First-principles data

Task: estimate the r²SCAN+rVV10 result for the removal of one surface atom as TiCl4(g) on Cl-substituted rutile TiO2(110) (initially bare, 7.8 O/nm² replaced, 2 Cl per O) (1.15 nm² surface cell) (remark: not checked against measurements; a rebuilt layer, which a real surface needn't reach; an upper bound; sensitive to the slab's thickness).
Answer: lowest-energy removal cost among the sites examined, any ligands taken off the surface 0.27 eV

Q: What does transition-state theory on optB88-vdW//r²SCAN+rVV10 give for pentakis(dimethylamido)tantalum adsorbed on a full inhibitor layer of acetic acid (bound by AcOH + OH* → C2H3O2* + H2O; 0.7 per nm²) on methylated a-SiO2 slab modeling SiOCH, bearing 2.8 Si-CH3 groups and 1.4 OH groups per nm² (1.45 nm² supercell) (remark: not checked against measurements; one patch of a glass that a learned potential made; the slab may have a lower form; with estimated vibrations)?
A: The log10 of the rate constant for non-dissociative desorption in s⁻¹ at 150 °C is 9.8, the log10 of the rate constant for non-dissociative desorption in s⁻¹ at 250 °C is 11.7 and the log10 of the rate constant for non-dissociative desorption in s⁻¹ at 350 °C is 13.0.

Q: What does HSE06 (partly with r²SCAN force constants) + T-matrix and Boltzmann transport give for Fe on C's site in 4H-SiC [P63mc] (4H polytype, quasi-cubic (k) C site, charge +2, 2 unpaired electrons, Fe relaxed off the site, no free-carrier scattering, 1e20 defects/cm³) (remark: the same calculation in r2SCAN missed its lab check on dopants that give free carriers; leaves out scattering by the defect's spin or reorientation; from a small supercell, whose images affect the defect strongly)?
A: The average mass-only phonon-defect scattering rate at 2 THz is 0.19 ns⁻¹, the average mass-only phonon-defect scattering rate at 3 THz is 1.1 ns⁻¹, the average mass-only phonon-defect scattering rate at 4 THz is 4.7 ns⁻¹, the average mass-only phonon-defect scattering rate at 6 THz is 61 ns⁻¹, the average mass-only phonon-defect scattering rate at 8 THz is 120 ns⁻¹ and the average mass-only phonon-defect scattering rate at 12 THz is 49 ns⁻¹.

Q: What does detailed balance with unit sticking on optB88-vdW//rev-vdW-DF2 give for CH3CHO adsorbed on Ru(10-15) (remark: the same calculation in rev-vdW-DF2 missed its lab check on binding energies)?
A: The log10 of the desorption rate constant in s⁻¹ at 200 °C is -0.1, the log10 of the desorption rate constant in s⁻¹ at 300 °C is 3.0 and the log10 of the desorption rate constant in s⁻¹ at 400 °C is 5.1.

Q: What does r²SCAN+rVV10//rev-vdW-DF2 give for Al(N(CH3)2)F2(ads) on RhAl(110) terminated by a mixed Al/Rh layer (remark: the same calculation in rev-vdW-DF2 missed its lab check on binding energies)?
A: The harmonic free energy of adsorption at 10 Pa and 200 °C is -1.28 eV, the harmonic free energy of adsorption at 10 Pa and 300 °C is -0.99 eV and the harmonic free energy of adsorption at 10 Pa and 400 °C is -0.70 eV.

Q: What does PBEsol + Landauer transport give for the Σ51 (551)[1-10] symmetric tilt grain boundary in rock-salt TiC (remark: the same calculation in r2SCAN missed its lab check on pure metals' clean boundaries)?
A: The resistance-area product is 8.52 fΩ m², the mean probability of electron backscattering at the interface is 73.2 % and the G/A (Landauer) is 0.08594 ×10¹⁵ S/m².

Q: What does LAK on r²SCAN geometries give for an O atom (bonded to 2 In and 1 Ga; 2.89 Å from the defect) at an O vacancy holding one H (charge +1; as H on metal; the missing O was bonded to 1 In, 1 Ga and 1 Zn; nearest metals Ga at 1.7 Å, Zn at 1.9 Å, In at 2.9 Å, Zn at 3.5 Å and Ga at 3.5 Å) in amorphous InGaZnO_x (In/Ga/Zn molar ratio 1/2/1) (remark: such values missed their lab check; a learned potential made the glass; includes a lasting rearrangement of the glass)?
A: The electric quadrupole coupling constant C_Q of the O-17 nucleus is 4.35 MHz.

Task: estimate the r²SCAN + Boltzmann transport with a constant mean free path result for antiperovskite Sc3TlC (cell and coordinates from the r²SCAN meta-GGA) (remark: not checked against measurements; its Fermi surface is small, so slight doping could change this greatly).
Answer: transverse ordinary magnetoresistance Δρ/ρ_0 (three-axis mean, B × mean free path = 100 T·nm) 6.8 %, transverse ordinary magnetoresistance Δρ/ρ_0 (three-axis mean, B × mean free path = 1000 T·nm) 220 %, orbital Δρ_∥/ρ_0 averaged over three axes at Bℓ = 100 T·nm 1.7 % and orbital Δρ_∥/ρ_0 averaged over three axes at Bℓ = 1000 T·nm 12 %

Task: estimate the r²SCAN with semicore states result for a Ga atom (bonded to 5 O at 1.83 to 2.15 Å) (the lower in coupling of 2 such) in a-Ga2O3 (pristine structure from quench run 2) (remark: such values missed their lab check; a learned potential made the glass).
Answer: NQCC C_Q for Ga-71 -23.2 MHz

Q: What does r²SCAN+rVV10 give for the reaction Si2H6(g) → SiH3* + SiH3* (dissociative adsorption) at two top atoms that surface each other across a trough (bare Si and bare Si) on otherwise H-terminated Si(110) (1.25 nm² surface cell) (remark: this method missed its lab check on barriers; a barrierless path may exist)?
A: The activation energy with respect to the adsorbed reactant is 0.48 eV, the saddle-point energy relative to the separated reactants is 0.22 eV, the E_a,rev is 2.59 eV and the effective energy barrier (largest climb from any state to any later state on the path) is 0.48 eV.

Q: What does r²SCAN give for a Si dangling bond (backed by two O and one Si) near the interface of SiO2 on Si(001) (model 2) (0.9 Å into the amorphous SiO2 from interface 1, total charge 0, reaction: Si• + H2O → Si-OH + H) (remark: one path at one site in one model; the bonds that change differ from those named; not checked against measurements)?
A: The TS energy referenced to the separated reactants, neutral dangling bond and gas-phase H2O is 0.25 eV and the formation energy of the final state from the neutral dangling bond and gas-phase H2O is -0.29 eV.

Task: estimate the r²SCAN result for a vacancy of Sc next to interstitial H in cubic Sc2O3 [Ia-3] (charge -2, on the Sc site with 6 O at 2.08 to 2.16 Å, atom: O with 3 Sc at 1.97 to 2.06 Å, 2.4 Å from the defect).
Answer: ground-state partial charge on oxygen from Bader analysis -1.31 e and change in O Bader charge relative to the perfect crystal 0.07 e

Q: What does rev-vdW-DF2//r²SCAN+rVV10 give for MoF6 adsorbed on monolayer WSe2 (freestanding) (adsorbed without dissociation, 0.66/nm²) (remark: not checked against measurements; the gap nearly closes, so it's sensitive to the cell and method)?
A: The adsorption energy (negative if bound) is -0.38 eV.

Q: What does PBEsol + Boltzmann transport with a constant mean free path give for orthorhombic MoCo2B4 [Immm, No. 71] (structure optimized with r2SCAN, axes chosen so that c > b > a) (remark: not checked against measurements)?
A: The transverse ordinary magnetoresistance Δρ/ρ_0 (three-axis mean, B × mean free path = 100 T·nm) is 0.85 %, the transverse ordinary magnetoresistance Δρ/ρ_0 (three-axis mean, B × mean free path = 1000 T·nm) is 25 %, the orbital Δρ_∥/ρ_0 averaged over three axes at Bℓ = 100 T·nm is 0.34 % and the orbital Δρ_∥/ρ_0 averaged over three axes at Bℓ = 1000 T·nm is 11 %.

Q: What does vdW-DF2 give for SOCl2 adsorbed on bare Mo(110) (coverage 0.89 per nm², reacted: split into S (on Mo), O (on Mo) and 2 × Cl (on Mo), 1 S-O and 2 S-Cl bonds opened)?
A: The shortest interfacial O-Mo bond, adsorbate O to substrate Mo is 2.06 angstrom.

Task: estimate the LAK on r²SCAN geometries result for an O atom (bonded to 1 In, 1 Ga and 2 Zn; 2.93 Å from the defect) at interstitial H (charge +1; as a hydroxyl; nearest metals Zn at 2.4 Å, In at 2.6 Å, In at 2.9 Å, In at 3.1 Å and Ga at 3.2 Å) in low-density a-InGaZnO4 (ρ = 5.24 g/cm³) (remark: such values missed their lab check; a learned potential made the glass; the sign means little, as η is near 1).
Answer: electric quadrupole coupling constant C_Q of the O-17 nucleus 2.11 MHz